Computed values

1. C1 Fe1 Pt1 Y2 [P4/mmm]: r2SCAN shortest Fe–C distance 1.84 Å, shortest Y–C distance 2.47 Å, shortest Y–Pt distance 3.08 Å
2. Cl6 Cs1 Te1 [R$\bar{3}$m]: r2SCAN+rVV10 shortest Te–Cl distance 2.45 Å, shortest Cs–Cl distance 3.84 Å
3. Ir2 Pt1 [Immm]: r2SCAN shortest Ir–Ir distance 2.71 Å, shortest Ir–Pt distance 2.71 Å
4. Ce1 Cl8 K2 [C2/m]: r2SCAN+rVV10 shortest Cl–Cl distance 2.06 Å, shortest Ce–Cl distance 2.63 Å, shortest K–Cl distance 3.05 Å
5. Ac1 Al1 O6 Pu1 [P312]: r2SCAN shortest Al–O distance 1.93 Å, shortest Pu–O distance 2.06 Å, shortest Ac–O distance 2.54 Å
6. Al1 Fe2 Ge1 [Pm$\bar{3}$m]: r2SCAN shortest Fe–Ge distance 2.44 Å, shortest Fe–Al distance 2.52 Å
7. In3 Zn1 [Pnma]: r2SCAN shortest Zn–In distance 2.80 Å
8. Cl2 Eu1 H2 Ni1 O2 [P3m1]: r2SCAN+U+rVV10 shortest O–H distance 0.97 Å, shortest Ni–O distance 2.22 Å, shortest Eu–O distance 2.34 Å, shortest Ni–Cl distance 2.53 Å, shortest H–Cl distance 2.60 Å
9. As4 Ni2 Pd2 Ti1 Zr2 [Pm]: r2SCAN shortest Ni–As distance 2.34 Å, shortest Pd–As distance 2.47 Å, shortest Zr–As distance 2.65 Å, shortest Ti–As distance 2.71 Å
10. EuPt2H6 [P4/mmm]: r2SCAN shortest Pt–H distance 1.71 Å, shortest Eu–H distance 2.59 Å
11. Ca1 Co1 O4 Sr1 [P$\bar{1}$]: r2SCAN+U shortest Co–O distance 1.76 Å, shortest Ca–O distance 2.33 Å, shortest Sr–O distance 2.46 Å
12. La3Au4Ge4 [Immm]: r2SCAN shortest Ge–Ge distance 2.50 Å, shortest Au–Ge distance 2.52 Å, shortest La–Au distance 3.28 Å, shortest La–Ge distance 3.30 Å
13. H1 Rb1 Si1 [P2$_1$/m]: r2SCAN+rVV10 shortest Si–H distance 1.54 Å, shortest Rb–H distance 2.71 Å
14. Cu1 Sm1 Sr1 Te3 [Cmcm]: r2SCAN+rVV10 shortest Cu–Te distance 2.64 Å, shortest Sm–Te distance 3.09 Å, shortest Sr–Te distance 3.33 Å
15. Ag1 Au2 Pd1 Sn6 [P2$_1$/c]: r2SCAN shortest Pd–Sn distance 2.72 Å, shortest Au–Sn distance 2.76 Å, shortest Ag–Sn distance 2.78 Å
16. Yb3P6O6N8 [P-3]: r2SCAN shortest P–O distance 1.53 Å, shortest P–N distance 1.59 Å, shortest Yb–O distance 2.55 Å
17. SmTl [P4/mmm]: r2SCAN shortest Sm–Tl distance 3.35 Å
18. C1 Se3 Ti3 [P2$_1$/m]: r2SCAN shortest Ti–C distance 2.11 Å, shortest Ti–Se distance 2.48 Å
19. Li2 Se4 Si1 Sr1 [I$\bar{4}$2m]: r2SCAN shortest Si–Se distance 2.28 Å, shortest Li–Se distance 2.59 Å, shortest Sr–Se distance 3.25 Å
20. Nb1 O12 Sc6 [R$\bar{3}$]: r2SCAN shortest Nb–O distance 1.98 Å, shortest Sc–O distance 2.05 Å
21. Cu1 Sc1 Se3 Tl1 [P2$_1$/m]: r2SCAN+rVV10 shortest Cu–Se distance 2.41 Å, shortest Sc–Se distance 2.68 Å, shortest Tl–Se distance 3.18 Å
22. C$_2$H$_5$N$_3$O$_4$S$_2$ [P2$_1$2$_1$2$_1$]: r2SCAN+rVV10 shortest H–O distance 1.01 Å, shortest H–N distance 1.02 Å, shortest C–H distance 1.08 Å, shortest C–N distance 1.29 Å, shortest O–S distance 1.45 Å, shortest C–S distance 1.73 Å
23. Cd1 F5 Rb1 Tl2 [Immm]: r2SCAN shortest Cd–F distance 2.17 Å, shortest Tl–F distance 2.62 Å, shortest Rb–F distance 3.13 Å
24. Ba2GeSi [Amm2]: r2SCAN shortest Si–Si distance 2.45 Å, shortest Ge–Si distance 2.60 Å, shortest Ba–Si distance 3.41 Å, shortest Ba–Ge distance 3.45 Å